{"compound": "monoclinic Li2PmSmSe4", "space_group": "P2/m, monoclinic", "method": "r²SCAN", "electron effective mass at 6° from the c axis [m0]": 0.42, "electron effective mass m_e* along the b direction [m0]": 0.43, "electron effective mass at 6° from the normal to the bc plane [m0]": 0.52}
{"compound": "tetragonal RbLi2TeCl", "space_group": "I4mm, tetragonal", "method": "r2SCAN+rVV10", "in-plane electron effective mass m*_ab [m0]": 0.47, "electron effective mass along [001] [m0]": 0.44}